DFT results

SevenNet-0 (machine-learned potential) run on Zr3HfC4 (space group Pm-3m), -2% [111] uniaxial strain finished: strain energy = 5.168 meV per atom, uniaxial tensile stress (negative in compression) = -6.294 GPa
PBE run on Ta2O5 (space group Pmmn), -1% (001) biaxial strain finished: strain energy = 4.656 meV per atom, average in-plane stress (tensile positive) = -4.849 GPa
WC run on TaBiBa2O6 (space group C2/m), -1% (100) biaxial strain finished: strain energy = 2.912 meV per atom, average in-plane stress (tensile positive) = -3.016 GPa
PBEsol run on W3Ge2Si4 (space group Fmm2), +1.6% biaxial strain in the (010) plane, other dimensions held finished: strain energy = 12.11 meV per atom, average in-plane stress (tensile positive) = 8.404 GPa
Stillinger-Weber (force field) run on Hg4CdS5 (space group I-4m2), uniaxially strained by +4.5% along [110], zero transverse strain finished: strain energy = 14.36 meV per atom, uniaxial tensile stress (negative in compression) = 3.998 GPa
GFN1-xTB (tight binding) run on SiGe (space group Amm2), +1.2% (100) biaxial strain finished: strain energy = 3.001 meV per atom, average in-plane stress (tensile positive) = 1.705 GPa
PBEsol run on TiSnSr2O6 (space group Fm-3m), -1.2% [110] uniaxial strain finished: strain energy = 1.499 meV per atom, uniaxial tensile stress (negative in compression) = -3.011 GPa
GFN1-xTB (tight binding) run on Si2GeSn (space group R3m), -2.4% (0001) biaxial strain finished: strain energy = 13.30 meV per atom, average in-plane stress (tensile positive) = -3.501 GPa
Stillinger-Weber (force field) run on zincblende CdTe (space group F-43m), -2% (001) biaxial strain finished: strain energy = 5.525 meV per atom, average in-plane stress (tensile positive) = -1.326 GPa
PET-OMat-S (machine-learned potential) run on TiZr5N6 (space group Pmmm), -3% (001) biaxial strain finished: strain energy = 31.50 meV per atom, average in-plane stress (tensile positive) = -15.12 GPa
SevenNet-0 (machine-learned potential) run on hcp Co, +3.6% (0001) biaxial strain finished: strain energy = 22.21 meV per atom, average in-plane stress (tensile positive) = 9.307 GPa
PET-MAD-S 1.6+D3(BJ) (machine-learned potential) run on Al2Ga4SbPAs4 (space group C2), +2% (001) biaxial strain, out-of-plane dimension fixed finished: strain energy = 8.375 meV per atom, average in-plane stress (tensile positive) = 2.806 GPa